Task: estimate the DFT-PBEsol result for HfZr2TiN2 (Amm2).
Answer: lattice constant a 3.198 Å, lattice constant b 7.617 Å and lattice constant c 7.213 Å

Q: What does DFT-PBE give for the NaBiSe2(001) surface (Fd-3m) (12.1 Å film)?
A: The surface energy is 0.21 J/m2.

Task: estimate the DFT (LDA) result for a nanosheet of FeNbTe3 (P2_1/m) (2 layers).
Answer: density of states within about 0.2 eV of the Fermi level 0.456 states/eV per atom, spin polarisation near the Fermi level 10.63 % and largest spin moment on one atom 1.938 μB

Q: What does SevenNet-0 (machine-learned potential) give for neutral antisite Si on the Ti sublattice in C54-titanium disilicide (36-atom cell, Si-rich)?
A: The formation energy is 1.10 eV.